Computed values

| Compound | Case | Theory | Outward dipole moment change Δμ per cell after the reaction step, relative to the surface before it, excluding any gas-phase product [e Å] |
|---|---|---|---|
| (101) face of α-cristobalite (SiO2) bearing 4.9 single silanols (≡Si–OH) per square nanometre | reaction O-GaEt2* + H2O2 → O-GaEt(OEt)* + H2O (oxidant's insertion; following O-H* + GaEt3 → O-GaEt2* + C2H6; the grafted Ga is bonded to one O and one OH of the surface), A_cell = 1.63 nm² | r2SCAN+rVV10 | 0.13 |